Calculated properties

At the DFT-r2SCAN level, the (0001) surface of intermetallic CrIr₃ (space group #194) (4.3 Å film) shows a nearest-neighbor distance averaged over all atoms of 2.617 Å, a distance between the top and bottom atomic planes of the slab of 2.206 Å and a closest atom–atom distance of 2.615 Å. According to DFT-HSE06, Bi substituting for Ca in Ca2B2SiO7 (space group P-421m) (1 in 8) (remark: doubtful) has a highest spin magnetic moment among all atomic sites of 0.218 μB. At the DFT-r2SCAN level, a neutral H interstitial in ScSeS (space group C2/m) (36-atom cell, from the pure elements) shows a formation enthalpy of 1.13 eV. According to DFT-PBEsol, the neutral Ni_Fe defect (site 2 of 6) in intermetallic Fe₆CoPtNi₄ (space group #8) (36-atom cell) has a mean density of states in a window of roughly ±0.4 eV centred on EF of 0.956 states/eV per atom, a spin polarization near the Fermi level of -29.31 %, a M_tot per cell of 57.72 μB and a highest spin magnetic moment among all atomic sites of 2.717 μB. At the MACE-MPA-0+D3(BJ) (machine-learned potential) level, K₂RbOCl (space group #127) shows a ΔEf of -1.59 eV per atom. According to DFT-PBEsol, Mg3IrGa3Ge2 (space group P-62m) has a mean density of states in a window of roughly ±0.2 eV centred on EF of 0.359 states/eV per atom. At the HSE06+D3(BJ) level, the Sb_Se defect (next to 1 Sn and 2 Ta) in vanadium tin tantalum selenide (VSn₂TaSe₈) (space group #10) (1 in 16) shows a M_tot per cell of 4.818 μB and a highest spin magnetic moment among all atomic sites of 1.925 μB. At the vdW-DF2 level, Ti substituting for Zr (site 2 of 2) in CaSc2Zr3N6 (space group P-1) (1 in 9) (remark: doubtful: it includes the strain energy of another functional's geometry) shows a substitution energy of 0.54 eV. According to DFT-HSE06, CrCaP₂O₇ (space group #2) (remark: not the ground state) has a lattice constant a of 6.194 Å, a lattice parameter b of 6.495 Å and a length of lattice vector c of 7.220 Å. According to DFT-r2SCAN, the Ta_Ti defect (site 2 of 2) in GaTi₄C₂As (space group #187) (1 in 16) has a substitution energy of 0.22 eV. According to DFT-PBEsol, Hg substituting for Bi (site 2 of 2) in CaBi2HfO6 (space group R3) (1 in 6) has a M_tot per cell of 1 μB and a highest spin magnetic moment among all atomic sites of 0.181 μB. At the HISS level, the (110) surface of YZr2Ga (space group Cmcm) (8.3 Å film) shows a computed band gap of 0.00 eV. At the DFT-r2SCAN level, Bi₃Sr₈SbO₂ (space group #38) shows an average electron effective mass of 0.23 m_0. According to HSE12, a 2D slab of PdGeS₃ (space group #36) (3 layers) (remark: doubtful: the cell may not be fully relaxed) has a conduction band minimum below the vacuum level of 4.32 eV. At the sX-LDA level, a (100) film of CdHgS2 (about 10 Å thick ({110} on the underlying cubic axes), with Se for the outermost S) shows a valence band maximum below the vacuum level of 6.17 eV. According to DFT-r2SCAN, zinc zirconium germanide (Zn₂ZrGe₂) (space group #63) has a V/N of 16.5 Å³/atom. According to AM05, the neutral Pb_Se defect (next to 6 Pb) in SnPb₄S₃Se₂ (space group #44) (30-atom cell) has a computed energy of the lowest unoccupied state relative to the highest occupied state of 0.000 eV. At the DFT-HSE06 level, the Be_Al defect in manganese aluminum (MnAl) (space group #221) (1 in 16) shows a substitution energy of 0.42 eV. At the r2SCAN+rVV10 level, the (100) surface of strontium chromium manganese fluoride (SrCrMn₂F₈) (space group #65) (10.5 Å film) (remark: not the ground state) shows a valence band maximum below the vacuum level of 3.74 eV. According to MS-PBEl, lanthanum gold arsenide (LaAuAs) (space group #156) has a mean density of states in a window of roughly ±0.2 eV centred on EF of 0.605 states/eV per atom and an average band velocity magnitude at EF of 3.919 10⁵ m/s. According to PBEsol+DMFT, gadolinium copper oxide (GdCu₂O₄) (space group #88) has a highest long-lived on-site d-electron moment in the paramagnetic (PM) phase of 0.318 μB and a max. instantaneous d moment of 0.863 μB. At the DFT-r2SCAN level, the Ag_Cu defect in delafossite cuprous aluminate (space group #166) (1 in 16) shows a substitution energy of 0.63 eV. According to DFT (LDA), the (100) surface of In3Al2Sb5 (space group I-4m2) (6.8 Å film) has a conduction band minimum below the vacuum level of 4.75 eV. According to r2SCAN+D3(BJ), a 2D slab of tantalum molybdenum selenide (TaMoSe₄) (space group #6) (2 layers) has a WF of 5.64 eV. At the DFT-HSE06 level, barium gold indium germanide (Ba₂AuIn₄Ge₃) (space group #115) shows a mean density of states in a window of roughly ±0.4 eV centred on EF of 0.315 states/eV per atom. At the DFT-r2SCAN level, the (112̄0) surface of intermetallic Mg₃Hf₂ (space group #166) (9.5 Å film) shows an E_surf of 1.36 J/m2. At the DFT-HSE06 level, the In_Pb defect (site 2 of 2) in lead sulfide (Pb₆S₅) (space group #12) (1 in 18) shows a computed energy of the lowest unoccupied state relative to the highest occupied state of 0.000 eV. According to PBEsol+DMFT, the neutral Oᵢ defect in KH₄MnO₂Cl₃ (space group #2) (44-atom cell) has a highest long-lived on-site d-electron moment in the paramagnetic (PM) phase of 4.870 μB and a max. instantaneous d moment of 4.883 μB. At the SCAN+rVV10 level, Al₂Ga₅P₃Sb₄ (space group #8) shows a computed energy of the lowest unoccupied state relative to the highest occupied state of 0.000 eV. According to DFT (LDA), intermetallic TiPt₂Al₄ (space group #166) has a computed band gap of 0.00 eV. At the PET-MAD-S 1.6 (machine-learned potential) level, the Sc_Sr defect in intermetallic Ba₅Sr₂Ca₅ (space group #12) (1 in 6) shows a substitution energy of 1.28 eV. According to HISS, a neutral H interstitial in CsGaBiH (space group P3m1) (36-atom cell) has a highest spin magnetic moment among all atomic sites of 0.138 μB.